First-principles data

According to r2SCAN+rVV10, Ta6Ni7 (R-3m) has a formation energy of -0.26 eV/atom.

At the r2SCAN's bands fitted to HSE06's (with spin-orbit coupling) level, Sr4BiNTe (I4mm) shows a band gap of the bands used, in HSE06 with spin-orbit coupling of 0.94 eV.